First-principles data

crystal & symmetry & system & method & remark & result \\
\hline
Sr4GeTeI2 & P2/m & +3% uniaxial strain along [100] & PBEsol & without LO-TO splitting & highest zone-center phonon 159 cm-1 \\
tetragonal lutetium silver oxide (LuAgO) & P4/nmm & - & SOGGA & - & density of states within about 0.2 eV of the Fermi level 0.176 states/eV per atom \\